DFT results

Crystal; System; Method; Remark; Result
SiOCH model surface of methylated a-SiO2 (2.8 Si-CH3/nm², 1.4 OH/nm²); "reaction EtOH → OEt* + H* (by O-H scission, opening one of the surface's Si-O bonds; EtOH = ethanol), surface cell area 1.45 nm²"; optB88-vdW//r2SCAN+rVV10; "r2SCAN+rVV10 missed its lab check on barriers; one patch of a glass that a learned potential made; the slab may have a lower form"; "activation barrier (from the adsorbed state) 0.98 eV; transition-state energy (relative to the separated reactants) 0.11 eV"
otherwise clean Si(001)-2×1; "reaction OH* → O* + H* (decomposition of an adsorbed fragment; the group's H moves to a surface Si atom that is two bonds from its site, and its O atom bonds to a surface Si atom that is bonded to its site) at the two atoms of one dimer (Si-OH and Si-H), 2.36 nm² cell"; rev-vdW-DF2//r2SCAN+rVV10; "r2SCAN+rVV10 missed its lab check on barriers; a spin crossing wasn't calculated; its electronic state is in doubt"; "activation barrier (from the start of the path) 1.53 eV; reverse barrier 1.39 eV"